DFT results

Crystal  Space group  System  Theory  Remark  Result
rhombohedral LaAlO3  R-3c  Gd on Al's site  DFT-r2SCAN  -  gadolinium Bader net charge at a total defect charge of 0 2.07 e
wurtzite AlN  P63mc  Ga on Al's site next to a vacancy of N, charge +2, spin 1/2, about Cs symmetry, nucleus: Al with 4 N at 1.87 to 1.91 Å, 3.02 Å from the atom with the most spin, mean of 2 alike  DFT-HSE06  rough, as it's sensitive to the k-mesh; the isotropic part lacks core polarization  principal ²⁷Al hyperfine coupling of smallest magnitude 8.54 MHz; intermediate-magnitude principal component of A(²⁷Al) 8.68 MHz; ²⁷Al principal hyperfine constant Aii (largest in magnitude) 10.7 MHz
2H-MoTe2:Br (P63/mmc, [Br] = 2.6×10²⁰ cm⁻³, 1% of Te sites)  -  bulk layered crystal, periodic array of neutral dopants, at the undoped r2SCAN+rVV10 lattice, site symmetry m, no spin-orbit coupling  LAK on r2SCAN+rVV10 geometries  not checked against measurements; another form is close in energy, and other methods may prefer it  calculated mean energy of the in-gap dopant band (majority spin, VBM = 0) 0.53 eV; calculated offset from the valence band maximum to the bottom of the majority-spin in-gap dopant band 0.50 eV; calculated majority-spin in-gap impurity band maximum above the valence band edge 0.53 eV; occupancy of the majority-spin in-gap impurity band 100 %; Br contribution to the majority-spin impurity band in the band gap 3 %; total projected weight on Br's neighbors of the in-gap impurity states in the majority spin channel 55 %
(2×1)-reconstructed Si0.5Ge0.5(100) surface with every dimer atom capped by a single H  -  recoil ejection of H from the surface, kick 50° from the outward normal at a random open azimuth to the H atom, which has 1 H-Ge bond to the surface and is outermost, 1.22 nm² cell at 0 K  r2SCAN molecular dynamics  not checked against measurements  estimated outward kinetic energy Ek retained by the hydrogen atom after ejection by a recoil of 4.046 eV 0.03 eV; estimated outward kinetic energy Ek retained by the hydrogen atom after ejection by a recoil of 4.269 eV 0.10 eV; estimated outward kinetic energy Ek retained by the hydrogen atom after ejection by a recoil of 5.46 eV 0.49 eV; estimated outward kinetic energy Ek retained by the hydrogen atom after ejection by a recoil of 7.371 eV 1.22 eV
HCOOH* → COOH* + H* on EtCp-precovered Rh(111) (1.9 EtCp/nm²)  -  1.57 nm² cell  rev-vdW-DF2  -  length of the breaking C-H bond in the transition state 1.19 Å; magnitude of the TS imaginary frequency with the slab atoms held fixed 196 cm^-1; q_Bader(ads) at the TS -0.35 e; ΔZPE‡ (forward) -0.05 eV
α-cristobalite SiO2(101) slab with 4.9 single Si–OH groups per square nanometer of surface  -  reaction O-W(NtBu)2(NMe2)* + N2H4 → O-W(NtBu)2(NHNH2)* + HNMe2 (co-reactant's ligand exchange; following O-H* + W(NtBu)2(NMe2)2 → O-W(NtBu)2(NMe2)* + HNMe2; the grafted W is bonded to one O of the surface), 1.63 nm² cell  r2SCAN+rVV10  -  calculated electronic gap of the thin slab model with its surface states prior to the reaction step 4.19 eV; calculated electronic gap of the thin slab model with its surface states in the TS structure 3.23 eV; calculated E_gap (thin slab, incl. surface states, after reaction, any gas product removed) 3.96 eV
SiH3Cl* dissociation into SiH3* and Cl* on Si-terminated CoSi2(111) with 5.4 preadsorbed Co atoms per nm²  -  1.12 nm² cell  r2SCAN+rVV10//rev-vdW-DF2  the same calculation in rev-vdW-DF2 missed its lab check on clean surfaces' barriers; the barrier may be too low, as DFT didn't follow the whole path  ETS relative to the gas-phase reactant -1.98 eV
substitutional F at the O site in amorphous InGaZnO4 quenched at 3 K/ps  -  at an O site originally bonded to Ga at 1.84 Å, Ga at 1.86 Å, In at 2.20 Å  HSE06 (relaxed in HSE06)  a learned potential made the glass; not checked against measurements; one site in one model  Fermi level, counted upwards from the conduction band minimum, at which the ion takes two electrons and parts into a neutral O vacancy and a distant ion (charge +1) 0.44 eV
AuAl2  No. 225  unsupported (111) film with a thickness of 0.35 nm, made, 3 atomic layers, both faces Al-terminated and cut 0.87 Å above the next Au layer  DFT-r2SCAN  this method missed its lab check on elements' work functions  work function Φ 4.20 eV
SiH3CH3* → CH3* + SiH3* on tetragonal WSi2(112) (Si-terminated) with 16.9 F/nm² preadsorbed  -  1.24 nm² cell  RPBE//rev-vdW-DF2  the surface itself rearranges; the layer rearranges into a lower form than its reference; the layer has a lower arrangement that the search missed; the barrier may be too high, as the path starts above the reactants' lowest state; counts from the reactant's rearranged layer; the top may be too high, as its layer is in a higher form than the reactant's; may include a further rebuilding of the surface; only an estimate, as no saddle converged; the reactant is unbound in this method, so this means little  intrinsic activation energy of the surface step, from the adsorbed reactant 6.79 eV
amorphous indium zinc oxide (In:Zn = 1:5 in atomic ratio) with interstitial oxygen  -  at a site where it rests at charge 0 as a peroxide ion, with O bonded to In at 2.16 Å, In at 2.21 Å, and O bonded to Zn at 1.97 Å, Zn at 2.00 Å  DFT-r2SCAN  a learned potential made the glass; not checked against measurements, and a related check on crystals missed; the RPA puts such levels lower in energy; one site in one model; includes a lasting rearrangement of the glass  (0/2−) defect level below the bottom of the conduction band 0.77 eV
bare monoclinic ZrO2(-111)  -  F atom (bonded to W; F-W 1.85 Å) of intact adsorbed WF6, coverage 0.75 per nm²  HSE06 ΔSCF on r2SCAN+rVV10 geometries  its lab check passed, but had no case like this; at best metastable, as a reacted form is lower; less sure, as electrons probably drifted into a level that the hole pulls down  binding energy Eb of the fluorine 1s level with respect to the vacuum level of the surface without adsorbates (calibrated to one measured line) 690.65 eV
reaction Ru(CH2CHCH2)2(cod)* → Ru(CH2CHCH2)(cod)* + CH2CHCH2* on Ru(0001) precovered with 1.9 CH2CHCH2 per nm²  -  1.59 nm² cell, cod: 1,5-cyclooctadiene  RPBE//rev-vdW-DF2  the path may rise further; a lower path may have been missed; only an estimate, as no saddle converged; the reactant is unbound in this method, so this means little  intrinsic activation energy of the surface step, from the adsorbed reactant 0.75 eV
amorphous In-Ga mixed oxide with a molar In-to-Ga ratio of 1:5  -  O atom (bonded to 3 Ga; 2.50 Å from the defect) at an O vacancy holding two H (charge +2; as one H on metal and a hydroxyl; the missing O was bonded to 3 Ga; nearest metals Ga at 1.8 Å, Ga at 2.1 Å, Ga at 2.1 Å, Ga at 3.1 Å and Ga at 3.6 Å)  DFT-r2SCAN  not checked against measurements; a learned potential made the glass; without the cell's charged background, about 0.2 eV higher per unit of positive charge; with the core hole its sign may differ  ΔEB(O 1s, initial state) with respect to the pristine-film O average 0.23 eV; defect-induced initial-state shift in the O 1s binding energy of the same atom 0.01 eV
Si(111) with one H on every top Si atom and 5.2 per nm² of further H added  -  recoil ejection of H from the surface, kick along the outward normal to the H atom, which has 1 H-Si bond to the surface and is outermost, 1.15 nm² cell at 0 K  r2SCAN molecular dynamics  this method missed its lab check on differences between elements' cohesive energies; from the kinematics of one elastic head-on hit from behind, so not a sputtering threshold  minimum He ion energy needed to transfer the threshold recoil energy 6.50 eV; minimum Ne ion energy needed to transfer the threshold recoil energy 23.1 eV; minimum Ar ion energy needed to transfer the threshold recoil energy 43.5 eV; minimum Kr ion energy needed to transfer the threshold recoil energy 88.9 eV; minimum Xe ion energy needed to transfer the threshold recoil energy 138 eV; incident e⁻ energy at the onset of ejection by direct momentum transfer 1.92 keV
a-In–Ga–Zn–O with cation ratio In:Ga:Zn = 2:1:3  -  O atom (bonded to 2 In and 1 Ga; 2.86 Å from the defect) at an O vacancy holding two H (charge 0; as two H on metals; the missing O was bonded to 3 In and 1 Zn; nearest metals In at 2.0 Å, In at 2.1 Å, Zn at 2.5 Å, In at 2.6 Å and Zn at 3.2 Å)  DFT-r2SCAN  such values missed their lab check; a learned potential made the glass  ¹⁷O C_Q 4.39 MHz; quadrupole asymmetry parameter η 0.66
chlorine substituting for oxygen in amorphous indium zinc oxide with In:Zn = 1:3  -  -  HSE06 (relaxed in HSE06)  a learned potential made the glass; not checked against measurements; some of the neutral vacancies are shallow in r2SCAN, and may ionise in a larger cell  standard deviation over sites of the Fermi level, counted upwards from the conduction band minimum, at which the ion takes two electrons and parts into a neutral O vacancy and a distant ion (charge +1) 0.29 eV
nitrogen vacancy near the SiO2/GaN(1-100) interface  -  0.5 Å into the GaN from interface 1, at a site bonded to 3 Ga + 1 Si  TASK  one site in one model; includes a wider rearrangement of the stack; the carrier is trapped on other atoms nearby; the same calculation in HSE06 missed its lab check  Et − Ev (+1/0), GaN 2.40 eV; Et − Ev (0/-1), GaN 2.09 eV
non-crystalline CaMgSi2O6  -  reaction Si-O + HF → Si-F + H-O of one molecule with one Si-O bond, at one 1.91 Å bond picked for a low product, with the attacked Si bonded to 5 O, and the leaving O to 2 Si and 1 Mg at angles of 93° and 138° to the bond  r2SCAN+rVV10  this method missed its lab check on reaction energies; a learned potential made the glass; other bonds change too; the search is unsure in glasses with a metal; the molecule splits at another bond first  energy change on reaction, starting from the free gas and the gas-free glass (negative when favoured) -1.44 eV
amorphous In-Ga-Zn oxide (In:Ga:Zn = 1:1:4)  -  Zn atom (neighbours O at 1.95, 1.96 and 2.00 Å; H at 1.58 Å; nearest metal Zn at 2.81 Å; 1.58 Å from the defect) at an O vacancy with one H 4.2 Å away (charge -1; as H on metal; the missing O was bonded to 4 Zn; the metals nearest to the vacant site are Zn at 1.5 Å, Zn at 1.7 Å, In at 2.1 Å, Zn at 2.7 Å and Zn at 3.3 Å)  DFT-r2SCAN  not checked against measurements; a learned potential made the glass; it may ionize in a larger cell; metals trap two of the electrons, and in HSE06 such forms are almost never as stable as charge +1; without the cell's charged background, about 0.2 eV higher per unit of positive charge; with the core hole its sign may differ  ΔEB(Zn 1s, initial state) with respect to the pristine-film Zn average 0.31 eV; defect-induced initial-state shift in the Zn 1s binding energy of the same atom 0.46 eV
BAs  No. 216  C substituting for As at the As core of a 30° Shockley partial, Burgers vector 1/6⟨112⟩, line along ⟨110⟩, glide plane (111), core structure: glide set, with its core atoms paired along the line, one defect per 13.5 Å of line  dielectric-dependent r2SCAN hybrid on r2SCAN geometries  the same calculation in r2SCAN missed its lab check in Si; includes the potential of a charged line, which depends on the cell  binding energy to the dislocation in charge state -1 (positive = attractive) 0.88 eV
monoclinic HfO2  P21/c  Nb on Hf's site next to Sn on Hf's site, charge +1, atom: Sn with 7 O at 2.02 to 2.52 Å, part of the defect  r2SCAN ΔSCF  such values missed their lab check, which had only other elements  Sn 3d BE shift referenced to the tin-on-hafnium defect with charge 0 0.18 eV; initial-state contribution to the Sn 3d core-level shift relative to substitutional Sn on the Hf site in charge state 0 0.18 eV; core-hole screening contribution to the Sn 3d binding-energy shift with respect to substitutional Sn_Hf with charge 0 0.00 eV
bixbyite In2O3  No. 206  cadmium replacing indium, on the In site with 6 O neighbours at a mean 2.19 Å, net spin 2 μB at charge +1 and 1 μB at charge 0  DD-r2SCAN  the same atoms are lower as another defect; the host itself traps this carrier about as well  (1+/0) defect level above the top of the valence band 1.03 eV; donor ionization energy (1+/0) 2.49 eV
ferroelectric orthorhombic HfO2 (space group Pca21) with 1.56% of the anion sites occupied by N and 1.56% by F  -  stress-free, Hf32O62NF cell, uniform polarization reversal with the polar and spacer layers swapping roles  HSE06 on r2SCAN+rVV10 geometries  another path to the same state is lower  calculated bandgap (at the transition state) 5.86 eV
tetragonal rutile SnO2  -  manganese replacing tin, net spin 4 μB at charge +1 and 3 μB at charge 0  DFT-HSE06  the carrier changes its orbital on the way; from an extrapolated curve; such barriers missed their lab check, and real ones can be far lower  Marcus barrier for electron capture in charge state +1 0.57 eV; classical barrier for hole capture at charge state 0 (configuration-coordinate diagram) 0.12 eV; Marcus barrier for hole capture in charge state 0 0.13 eV
La-doped polar orthorhombic Hf0.25Zr0.75O2 (Pca2₁) with La on 6.25% of cation sites and charge-compensating vacancies on 1.56% of O sites  -  stress-free, one quasi-random Zr23Hf7La2O63 cell, uniform polarization reversal with oxygen crossing the cation planes, through Pbcm  r2SCAN+rVV10  not checked against measurements  energy barrier for polarization reversal 128.8 meV per formula unit; energy difference between the reversed and initial states at fixed dopant positions 5.5 meV per formula unit; switched charge density along c divided by two (Ps) 65.0 μC/cm²
CuAl  No. 12  Cl at a vacancy of Al near Al on Cu's site, replacing one 2a Cu atom, cell with β = 125°  RPBE  not checked against measurements  formation energy relative to that of off-center Cl on Cu's site, at the 2a Cu site -0.30 eV
h-BN  No. 194  pair made of interstitial hydrogen and a boron-on-nitrogen antisite, at the measured lattice, charge 0, spin 1/2, about Cs symmetry, nucleus: B with 3 N at 1.44 to 1.45 Å, 3.96 Å from the atom with the most spin, mean of 2 alike  DFT-HSE06  -  ¹¹B nuclear quadrupole coupling eQV_zz/h 3.68 MHz; η 0.05; net spin within the atom's Voronoi cell 0.008 electrons; integrated s spin density inside the atomic PAW sphere 0.002 electrons; p-orbital spin population in the atom's PAW sphere 0.006 electrons
Si (Fd-3m) with Be on 0.781% of the Si sites (3.9×10²⁰ cm⁻³)  -  periodic array of neutral dopants, at the undoped r2SCAN lattice, no spin-orbit coupling  TASK on r2SCAN geometries  not checked against measurements  EV − EF (undoped host with the same number of holes in jellium) 0.290 eV
aqueous species Ni(NH3)5(H2O)³⁺  -  octahedral, doublet  B3LYP-D4/C-PCM with 12 explicit outer waters  -  mean length of the Ni–ammine bonds 1.989 Å; ⟨r(Ni–OH2)⟩ 2.206 Å; number of hydrogen bonds donated to outer-sphere water molecules 8; number of HOH···solute hydrogen bonds from the outer waters 0.00
Si–O bond scission in Si(CH3)F2–OSiH3 (low-k SiCOH cluster model) by HF together with H3O⁺ in water  -  3 further explicit waters, etchant at 1 mol/L, its parts already together, associative path  PBE0-D3(BJ)/SMD//B3LYP-D4  this method missed its lab check  relative free energy of the product complex (PC) at 25 °C, with the sum of the isolated reactants set to zero 29.9 kJ/mol
[TeO(C2HO4)2(OH)3]⁻(aq)  -  octahedral, singlet, ligand bound by 2 carboxyl O, protonated at carboxyl O ×2; ligand, in any protonation state: oxalate  B3LYP-D4/C-PCM with 12 explicit outer waters  -  ⟨r(Te–O_carboxyl)⟩ 2.141 Å; ⟨r(Te–O_oxo)⟩ 1.861 Å; mean Te–OH bond distance 1.948 Å; number of hydrogen bonds donated to outer-sphere water molecules 2; number of HOH···solute hydrogen bonds from the outer waters 7